First-principles data

Within r2SCAN, the F-doped Σ5 (001) twist grain boundary of fcc Rh (substituting for Rh, 1.38 solute atoms per nm²) is found to have a shortest F-Rh distance of 2.07 Å, a Bader charge of the F solute of -0.68 e and an expansion normal to the boundary, relative to the clean one of -0.02 Å.